Simulation summary

compound & case & theory & remark & result \\
\hline
hydroxylated (-111) surface of monoclinic HfO$_2$ with terminal and bridging OH coverages of 2.3 and 2.3 nm⁻², respectively & reaction O-H* + HfCl4 → O-HfCl3* + HCl at a full inhibitor layer of aniline (bound by aniline + OH* → C6H6N* + H2O; 4.6 per nm²), less one molecule per cell,, lateral cell area: 1.31 nm² & ωB97M-V//r2SCAN+rVV10 & not checked against measurements & apparent barrier (transition state vs. separated reactants) -0.03 eV; energy barrier with respect to the adsorbed state 0.73 eV; TS energy on the inhibited surface relative to that on the uninhibited surface, each at its best site 2.57 eV; reaction energy to the adsorbed products, relative to the separated reactants -0.12 eV; overall energy change of reaction from isolated reactants to isolated products -0.64 eV \\
bare TiN(100) surface & reaction Ru(EtCp)2 → C14H17Ru* + H* (by C-H scission, on the surface's metal atoms; Ru(EtCp)2 = bis(ethylcyclopentadienyl)ruthenium) at a full inhibitor layer of diethyl disulfide (bound by Et2S2 → 2 C2H5S*; 2.8 per nm²), less one molecule per cell,, 1.78 nm² periodic slab, gas held at 10 Pa & transition-state theory on optB88-vdW//r2SCAN+rVV10 & not checked against measurements; assumes that the H is carried off; other bonds change too; with estimated vibrations & log10 of the site-normalised net rate (s⁻¹) at 150 °C, parallel reactions not considered -13.4; log10 of the site-normalised net rate (s⁻¹) at 250 °C, parallel reactions not considered -11.0; log10 of the site-normalised net rate (s⁻¹) at 350 °C, parallel reactions not considered -9.4 \\
SiO$_2$(101) (α-cristobalite, 4.9 Si-H/nm²) & reaction Si-H* + Hf(NEtMe)4 → Si-NEtMe* + HfH(NEtMe)3 (Hf(NEtMe)4 = tetrakis(ethylmethylamido)hafnium), lateral cell area: 1.63 nm² & rev-vdW-DF2//r2SCAN+rVV10 & r2SCAN+rVV10 missed its lab check on barriers; an unconfirmed saddle & energy barrier with respect to the adsorbed state 0.66 eV; apparent barrier (transition state vs. separated reactants) 0.05 eV \\
clean tungsten (110) surface & (cyclopentadienyl)tris(dimethylamido)hafnium adsorbed on a full inhibitor layer of 1-octanethiol (bound by OctSH → C8H17S* + ½ H2; 6.1 per nm²), lateral cell area: 1.48 nm² & r2SCAN+rVV10 & - & shortest distance from the molecule's H to an inhibitor's C 2.70 Å; precursor Hf height above the top non-hydrogen atom of the undisturbed layer 4.3 Å; net Bader charge on the adsorbed molecule 0.01 e \\